We ran revPBE+D3(BJ) on monoclinic AlCl₃ (C2/m, No. 12) (ε_biax = +2% in the (001) plane) and found that its energy relative to the unstrained cell is 5.366 meV/atom and its mean in-plane stress, positive in tension is 1.924 GPa.

We ran RPBE+D3 on cubic InB₃N₄ (P4̄3m, No. 215) and found that its volume is 8 Å³/atom.